DFT results

r2SCAN gives ZrSn3Se2S6 (C2/m) (remark: doubtful: it includes the strain energy of another functional's geometry) an alloy formation enthalpy from the P-3m1 parent compounds ZrSn3Se8 and ZrSn3S8 of 7.809 meV per atom.